Calculations on hexagonal ordered NiAs0.5Sb0.5 [P-6m2] (under an applied pressure of 6 GPa) with optB88-vdW yield a DOS within ~0.2 eV of E_F of 0.544 states/eV per atom and a ⟨v_F⟩ of 5.724 10⁵ m/s.
Calculations on orthorhombic ordered Zr0.5Ti0.5O2 [Pmmn] with r²SCAN yield an atomic volume of 10.6 Å³ per atom.